Computed values

tetragonal LaC2 (I4/mmm), +1% biaxial strain in the (001) plane | rev-vdW-DF2 | electronic density of states near the Fermi level (within about 0.2 eV) 0.343 states/eV per atom | average Fermi velocity 7.191 10⁵ m/s